{"formula": "ZnInGaO4", "sg": "R3m, #160", "case": "Ce at the In position, ordered model, q = +1", "xc": "r2SCAN", "distance from Ce to O (the 6 nearest O) [Å]": 2.27, "stretching force constant between Ce and O (the 6 nearest O) [eV/Å²]": 5.0}